First-principles data

amorphous mixed oxide of indium, gallium and zinc in the atomic proportions 4:2:3, O atom (bonded to 1 In, 1 Ga and 1 Zn; 3.54 Å from the defect) at an O vacancy holding one H (charge +1; as H on metal; the missing O was bonded to 1 In, 1 Ga and 1 Zn; nearest metals Ga at 2.0 Å, Zn at 2.0 Å, In at 2.2 Å, In at 3.2 Å and In at 3.3 Å) by HSE06 on r²SCAN geometries (remark: such values missed their lab check; a learned potential made the glass; includes a lasting rearrangement of the glass) => ¹⁷O quadrupole coupling C_Q (eQV_zz/h) 5.43 MHz
[Ru(NH2OH)2(H2O)4]3+ in water, octahedral, doublet, ligand bound by 1 O on N and 1 amine N, protonated at O on N and amine N; ligand, in any protonation state: hydroxylamine by B3LYP-D4/C-PCM with no outer waters => bond length from Ru to the ligand's O on N 1.937 Å, bond length d(Ru–N) to the amine donor 2.066 Å, minimum Ru–O(H2O) bond distance 2.078 Å, longest Ru–OH2 bond length 2.102 Å
Ti5Si3 (P63/mcm), vacancy-mediated migration of gold, on Ti's site, paired with a vacancy of Ti by r2SCAN meta-GGA => local magnetic moment on Au in the most stable configuration 0.0 μ_B, defect-induced volume change upon relaxation, lowest-energy state -6.1 Å³, shortest Au-Si distance in the lowest-energy state 2.56 Å, shortest Au-Ti distance in the lowest-energy state 3.02 Å
adsorbate-free anatase TiO2(101), ordered monolayer of the alcohol C8H18O (R-OH → RO* + H*, R = octyl, H* on a surface anion), 2.58 molecules per nm², 1 per cell by optB88-vdW on rev-vdW-DF2 geometries (remark: this kind of calculation missed its lab check; such changes were mostly too negative; protons moved, so the layer isn't quite the equation's product) => coating-induced vacuum level shift without band bending -1.35 eV